DFT results

formula; space group; functional; remark; energy relative to the composition-weighted average of Cs₂NaCoF₆ and Cs₂LiCoF₆ in their R3̄m forms [meV atom⁻¹]
ordered Cs₂Na₀.₅Li₀.₅CoF₆; R3m, no. 160; PBE+U; doubtful: it includes the strain energy of another functional's geometry; 0.320